DFT results

* amorphous SiO2 surface with an OH density of 4.1 nm⁻², reaction O-H* + HfCp(NMe2)3 → O-Hf(C5H5)(NMe2)2* + HNMe2 (HfCp(NMe2)3 = (cyclopentadienyl)tris(dimethylamido)hafnium) at a full inhibitor layer of butyltrihydroxysilane (bound by Si(nBu)(OH)3 + H* → SiC4H11O2* + H2O; 2.8 per nm²), less one molecule per cell,, supercell area of 1.45 nm²: HSE06-D3(BJ)//r²SCAN+rVV10 (remark: not checked against measurements; one patch of a glass that a learned potential made; the slab has a lower form) transition-state energy referenced to the reactants at infinite separation -1.12 eV, change in transition-state energy on inhibition, inhibited minus uninhibited, most favourable site on each surface 0.55 eV, ΔE_rxn (separated reactants → adsorbed products) -1.77 eV, overall energy change of reaction from isolated reactants to isolated products -1.08 eV